DFT results

| formula | symmetry | case | functional | remark | result |
|---|---|---|---|---|---|
| wurtzite ZnO | P63mc | Ru on Zn's site, charge +1, spin 5/2, about C3v symmetry, nucleus: Zn with 4 O at 1.95 to 2.01 Å, 3.3 Å from the atom with the most spin, mean of 6 alike | HSE06 | - | zinc-67 nuclear quadrupole coupling constant (NQCC) 10.5 MHz; EFG asymmetry parameter η 0.48; atomic spin population (Voronoi partitioning) 0.008 electrons; site-projected net spin of p character (PAW sphere) 0.001 electrons; atomic d spin population ρd (PAW sphere) 0.005 electrons |
| reaction chain-C6* → 2 CCC* on Si-terminated C54-TiSi2(111) | - | chain-C6: a chain of bare carbon atoms | RPBE//rev-vdW-DF2 | the surface itself rearranges; a much lower path may exist | ETS − EIS, with the adsorbed reactant as initial state 1.81 eV |
| fluorinated rutile SnO2(110), with 4.7 terminal F and 4.7 bridging F per nm², after replacing 1.6 O per nm² by 2 F each | - | reaction O(surface) + F2(g) → 2 F(surface) + 1/2 O2(g), 1.29 nm² cell | rev-vdW-DF2//r2SCAN+rVV10 | not checked against measurements; a rebuilt layer, which a real surface needn't reach; sensitive to the slab's thickness | coverage-averaged reaction energy, 0 → this coverage -2.97 eV |
| β-Si3N4(0001) with surface group densities of 6.0 nm⁻² for OH and 6.0 nm⁻² for NH | - | etch step (*N)2(*NH)Si(OH) + H2O(g) → (*N)2Si(OH)2···*NH2 (H2O adding across the Si-N back bond (to *NH)), computational cell spanning 1.50 nm² in the surface plane | transition-state theory on HSE06-D3(BJ)//r2SCAN+rVV10 with a CCSD(T) cluster correction | r2SCAN+rVV10 missed its lab check on barriers; the surface is metastable, as it has a lower form | log₁₀ of the barrier-crossing rate (s⁻¹ per free site) from the gas phase at 25 °C and 1 Torr -26.0; log₁₀ of the barrier-crossing rate (s⁻¹ per free site) from the gas phase at 250 °C and 1 Torr -14.0; log₁₀ of the barrier-crossing rate (s⁻¹ per free site) from the gas phase at 600 °C and 1 Torr -7.5; base-10 logarithm of the first-order rate constant in s⁻¹ for reaction of the adsorbed reactant at 25 °C -23.5; base-10 logarithm of the first-order rate constant in s⁻¹ for reaction of the adsorbed reactant at 250 °C -8.1; base-10 logarithm of the first-order rate constant in s⁻¹ for reaction of the adsorbed reactant at 600 °C 0.1 |